First-principles data

orthorhombic Pt2Ca2Si (space group No. 43) by r2SCAN meta-GGA -> n(Pt 5d) per atom summed over filled states 9.2, centroid of the occupied Pt 5d PDOS (EF = 0) -3.84 eV, n(Si 3p) per atom summed over filled states 3.4, centroid of the occupied Si 3p PDOS (EF = 0) -3.63 eV